Simulation summary

* orthorhombic B<sub>4</sub>P<sub>3</sub>Sb [Amm2], +1.5% uniaxial strain parallel to [100]: GGA-PBEsol V/N 13.2 Å³ per atom
* Ca2Pd3Cu [R-3m], on the lattice of Ca2Pd3Ag: r²SCAN nearest-neighbor distance averaged over all atoms 2.875 Å, average Cu-site bond length (6 nearest neighbors) 2.720 Å
* Zr2SnS6 [C2/m]: rVV10 V/N 23.5 Å³ per atom
* rhombohedral Al<sub>4</sub>NiLaGe<sub>2</sub> [R-3m]: LDA theoretical bandgap 0.00 eV
* rhombohedral GaIn<sub>4</sub>P<sub>3</sub>Sb<sub>2</sub> [R3m], biaxially strained by +0.8% in the (11-20) plane: PET-OMAD-S (machine-learned potential) V/N 28.0 Å³ per atom
* orthorhombic Ni<sub>2</sub>Rb<sub>3</sub>CsO<sub>4</sub> [Amm2]: HSE V/N 24.2 Å³ per atom
* cubic PdZr<sub>3</sub> [Pm-3n]: HSE12s+SOC DOS near E<sub>F</sub> (about ±0.2 eV) 0.941 states/eV per atom
* rhombohedral ordered In<sub>1.5</sub>Al<sub>0.5</sub>Se<sub>3</sub> [R3], biaxially strained by -0.75% in the (0001) plane: r²SCAN+SOC strain energy per atom 1.192 meV atom⁻¹, average in-plane stress (tensile positive) -1.066 GPa